Simulation summary

According to rev-vdW-DF2, dissociation of adsorbed SiH3Cl into SiH2Cl* and H* on Si-terminated NiSi2(111) bearing 1.7 PF3 per nm² (1.15 nm² cell) has a Si-H distance in the transition state (breaking bond) of 1.79 Å, a magnitude of the transition state's imaginary frequency (rigid slab) of 412 cm-1, a net Bader charge on the adsorbate in the transition state of -0.36 e and a zero-point correction to the forward barrier of -0.09 eV.
According to rev-vdW-DF2, the surface reaction Si3H8* → SiH3SiH2SiH2* + H* over NiSi(111) (Ni/Si termination) at an acac coverage of 1.9 per nm² (1.54 nm² cell, acac: acetylacetonate) has a Si-H distance in the transition state (breaking bond) of 1.62 Å, a magnitude of the transition state's imaginary frequency (rigid slab) of 193 cm-1, a net Bader charge on the adsorbate in the transition state of -0.18 e and a zero-point correction to the forward barrier of -0.07 eV.
At the rev-vdW-DF2 level, the reaction Si2H6* + Cl* → SiH3SiH2* + HCl* on Ru(0001) precovered with 5.9 Cl per nm² (1.02 nm² cell) (remark: the barrier may be too high, as the path starts above the reactants' lowest state; a lower path, on which other bonds change too, may exist; the barrier may be too low, as DFT didn't follow the whole path) shows a Si-H distance in the transition state (breaking bond) of 2.73 Å, a H-Cl distance in the transition state (forming bond) of 1.32 Å, a magnitude of the transition state's imaginary frequency (rigid slab) of 139 cm-1, a net Bader charge on the adsorbate in the transition state of 0.64 e and a zero-point correction to the forward barrier of 0.00 eV.